DFT results

titanium monosilicide (Pnma, No. 62), self-supporting film (orientation (001), thickness 0.5 nm), 8 layers of atoms, each face ending in silicon and titanium, cut 1.13 Å above the Si/Ti layer beneath by RPBE on rescaled r²SCAN geometries => g(E_F), electronic density of states per atom at the Fermi level 0.737 states/(eV atom)
cubic BAs (F-43m), Ge on B's site by HSE06 (remark: a further charge may be stable; this method missed its lab check) => most positive stable charge 1 e, q_min (lowest stable charge state) 0.00 e
near-interface Sn_Zn plus H in an a-Al2O3/a-InGaZn4O7 stack, depth in a-InGaZn4O7 = 0.3 Å, relative to interface 1 by HSE06 (remark: one site in one model) => M_tot (spin) for charge state +2 1 Bohr magnetons, Hirshfeld spin moment of the Sn atom carrying the most spin, charge state +2 0.40 Bohr magnetons
WF6/m-ZrO2(-111) adsorption system, fluorinated surface with 18.0 fluorine atoms/nm², molecular adsorption, coverage 0.75 nm⁻² by r²SCAN+rVV10 (remark: the surface is metastable, as it has a lower form) => deformation energy of the substrate 0.14 eV, energy cost of distorting the adsorbate from its free geometry to its adsorbed geometry 0.07 eV, adsorbate-surface interaction energy relative to the deformed fragments -0.72 eV, E_c^nl contribution to E_ads -0.33 eV
IGZO (P2/m, No. 10), zinc divacancy, Ga and Zn ordered in rows, charge -1, spin 1/2, about C1 symmetry, nucleus: In with 6 O at 2.07 to 2.30 Å, 3.9 Å from the atom with the most spin by HSE06 (remark: the isotropic part lacks core polarization) => principal ¹¹⁵In hyperfine coupling constant of smallest magnitude -4.47 MHz, ¹¹⁵In A-tensor principal component (middle in magnitude) -5.03 MHz, ¹¹⁵In HFC tensor principal value of greatest magnitude -5.24 MHz
gaseous tBuCl⁻, doublet, in loosely held pieces, anion of: tert-butyl chloride by ωB97X-D3(BJ) => closest C-H distance 1.104 angstrom, shortest C-C distance 1.499 Å, closest C-Cl distance 3.703 angstrom
an isolated pair of neutral Ag and Pb atoms, lowest electronic state found, classical scattering by the repulsive part of the potential, by centre-of-mass energy by scalar-relativistic ωB97M-V (remark: not checked against measurements) => momentum-transfer cross section at 100 eV 5.83 Å², momentum-transfer cross section at 300 eV 3.84 Å², momentum-transfer cross section at 1000 eV 2.21 Å², momentum-transfer cross section at 3000 eV 1.24 Å²
beta-Si3N4 (P63/m), interstitial C, charge +2, Cs symmetry, local vibrational mode: the highest of 2, an asymmetric N-C-N stretch by r2SCAN (remark: the structure may be metastable in r2SCAN) => harm. freq. 1260 cm⁻¹, harmonic wavenumber ν̃ with the defect's carbon-12 atom replaced by carbon-13 1233 cm⁻¹